DFT results

According to hybrid DFT (HSE06), a film, in (112̄0) orientation, of MgSn₂As₂ (slab thickness of about 8 Å, indexed in the ordered cell, Sn atoms nearest the surface replaced with Ge) has an electron affinity of 4.6 eV.
According to vdW-DF-C09, a (100) slab of KAu₃Sn₃ in Pmmn, orthorhombic (4.7 Å thick) has an electron affinity of 3.2 eV.
According to DFT (r2SCAN), a (010) slab of BaScAuS₃ in P2₁/m, monoclinic (5.9 Å thick) has an electron affinity of 3.3 eV.
At the HSE06+D3(BJ) level, an ultrathin sheet of TiMo₂S₆ in Cm, monoclinic (2-layer slab) (remark: doubtful) shows an electron affinity of 6.0 eV.